formula	space group	system	functional	remark	E − E(C2/m order, 44% unlike pairs) [meV/atom]
Hf₃CN₂	C2/m	C2/m-ordered, unlike-pair fraction 39%	SCAN	doubtful: it includes the strain energy of another functional's geometry	6.762
Zr₂TiN₃	C2/m	-	PET-OMat-S (machine-learned potential)	-	-5.040
Sc₂AlN₃	C2/m	C2/m-ordered, unlike-pair fraction 39%	RPBE	doubtful: it includes the strain energy of another functional's geometry	2.183